DFT results

Formula	Symmetry	Case	Functional	Result
LaPr4Ga	P-3m1	-	r2SCAN	volume 34.8 Å³/atom
ZnFe	P4/mmm, #123	(101) facet	r2SCAN	work function 4.71 eV
Zn4CuCa	P-6m2, #187	-	r2SCAN	resistivity at 300 K 16.0 μΩ cm
Ta3Ge	P4_2/n, #86	(210) facet	PBEsol	surface energy 2.59 J/m2
SiCO4	I-4, #82	-	rev-vdW-DF2	volume 10.4 Å³/atom
TiZrLa2O4N2	Pc, #7	-	r2SCAN	shear modulus 90 GPa; Young's modulus 230 GPa
Be3ZnTe4	P-43m, #215	-	Boltzmann equation in r2SCAN	share of the lattice thermal conductivity that is tunnelling between modes at 300 K by the Boltzmann equation in r2SCAN 0.72 %; ratio of the best direction's lattice thermal conductivity to the worst's at 300 K by the Boltzmann equation in r2SCAN 1.00; lattice thermal conductivity in its worst direction at 300 K by the Boltzmann equation in r2SCAN 24.36 W/(m K); mean width of the phonons, as a share of their frequency, at 300 K by the Boltzmann equation in r2SCAN 0.46 %; mean lattice thermal conductivity at 300 K by the Boltzmann equation in r2SCAN 24.36 W/(m K); mean lattice thermal conductivity in r2SCAN at 300 K in grains of 20 nm 4.3 W/(m K)
ordered Hf0.5Ti0.5O2	Cmmm, #65	-	r2SCAN+U	volume 11.5 Å³/atom
ZnTi4N5	I4/m	-	r2SCAN	magnetic moment 0.00 μB/atom
wolframite indium tantalate	P2/c, #13	-	HSE06	calculated least direct gap 5.53 eV; calculated band gap with spin-orbit coupling 5.33 eV; density 8.25 g/cm³; energy above competing phases -54 meV/atom
ordered In0.8Ga0.2N	Cmc2_1, #36	gap: G0W0, wavelength: 193, period: 100, width: 30, height: 150	r2SCAN with the gap of G0W0 from r2SCAN, with independent particles	film's refractive index n at 193 nm 2.17; film's extinction coefficient k at 193 nm 1.23
AuMgAgSiTe4	I-4, #82	temperature: 600, bands: hse06, carriers: electrons, doping: 19	perturbation theory (r2SCAN)	electronic permittivity, as AMSET was given it 9.3
Na2Sb5O12	R3	-	r2SCAN	width of the clear window above the lowest plasmon 1.16 eV; width of the hyperbolic range of photon energy 0.00 eV; chroma C* 8; lightness L* 39; redness a* 4; yellowness b* -7
Sc3P2S	P6_3/mmc, #194	-	r2SCAN	formation energy -1.88 eV/atom
MoV4	R-3m, #166	-	r2SCAN	formation energy -0.07 eV/atom
Al4Ga2O9	P-3c1, #165	-	r2SCAN	density 4.88 g/cm³; energy above competing phases 14 meV/atom; cohesive energy 5.93 eV/atom
MoTiLaSrO6	Pc, #7	-	r2SCAN+U with independent particles and r2SCAN+U's gap	spread of the onset of absorption between polarisations 0.03 eV; electronic permittivity by independent particles 5.73; absorption coefficient at 589 nm 0.09 per μm; limiting solar efficiency of a film 30 nm thick 6.2 %
Ge4Te5	P-3m1, #164	no spin	r2SCAN+rVV10	formation energy -0.03 eV/atom
Ba2Te7O16	P1, #1	-	r2SCAN	calculated band gap 3.32 eV
CoZnGa2	P42/mnm	-	r2SCAN	bulk modulus 114 GPa
Mn6Cu2LiTe9	Cm, #8	-	PBEsol	density 5.42 g/cm³; energy above competing phases 224 meV/atom; states at Fermi level 0.47 per eV per atom
PdK2PoSe	Imm2, #44	-	HSE06 with spin-orbit coupling	band gap with spin-orbit coupling in HSE06 0.38 eV; spin splitting at the valence edge in HSE06 374 meV; linear coefficient of the valence edge's spin splitting in HSE06 1.68 eV Å; share of Rashba's pattern in the valence edge's spins in HSE06 57 %; share of the valence edge's spins on one axis in HSE06 99 %; overall share of the valence edge's spins on one axis in HSE06 99 %
BeSiS3	C222_1, #20	-	r2SCAN+rVV10	magnetic moment 0.00 μB/atom
Hg3Ca3Sb4	Cmc2_1, #36	-	r2SCAN	volume 29.4 Å³/atom